Calculated properties

double perovskite LiLa2TaO6 / DFT (r2SCAN) / electron effective mass 2.22 m_e